Simulation summary

DFT (r2SCAN) gives LaZrCo2Pb2 in P-3m1 a theoretical band gap of 0.00 eV.